layer of adsorbed CH3O on β-Mo2N(001) with mixed Mo/N termination, 1.08 nm² of surface per periodic cell
functional: rev-vdW-DF2
remark: not checked against measurements; the surface itself rearranges; a forced packing, past saturation
coverage-dependent average formation energy per adsorbate, θ = 12.0 nm⁻², relative to CH4, H2O and H2 in the gas phase: 0.75 eV
coverage-dependent average formation energy per adsorbate, θ = 13.0 nm⁻², relative to CH4, H2O and H2 in the gas phase: 1.09 eV

an adlayer of CH3O on Si-terminated CoSi2(111), 1.12 nm² cell
functional: rev-vdW-DF2
remark: not checked against measurements; the surface itself rearranges; at best metastable in rev-vdW-DF2; may be far too high, as forms that rebuild the surface were set aside
coverage-dependent average formation energy per adsorbate, θ = 13.5 nm⁻², relative to CH4, H2O and H2 in the gas phase: 1.16 eV

an adlayer of atomic I on Ru/Si-terminated CsCl-type RuSi(110), 0.97 nm² cell
functional: r2SCAN+rVV10//rev-vdW-DF2
remark: not checked against measurements
mean formation energy per adsorbate at 7.2 per nm², against I2(g): -1.27 eV
mean formation energy per adsorbate at 8.2 per nm², against I2(g): -1.12 eV

an adlayer of atomic N on N-terminated ε-TaN(10-11), 1.12 nm² cell
functional: optB88-vdW//rev-vdW-DF2
remark: not checked against measurements; lies above a mixture of thinner and denser layers in rev-vdW-DF2
mean formation energy per adsorbate at 5.4 per nm², against N2(g): -0.81 eV